Computed values

At the rev-vdW-DF2 level, the band of the umbrella of GeH3 bonded to Si (mixed with the umbrella of GeH3 bonded to Ge; one mode per cell) at the reacting site after the step Ge2H6(g) → GeH3* + GeH3* (at neighbouring atoms of two dimers in one row (bare Si and bare Ge)) on otherwise H-covered Si(001)-2×1 (2.4 nm² cell) (remark: the product may have lower forms) shows a harmonic wavenumber of 754 cm-1.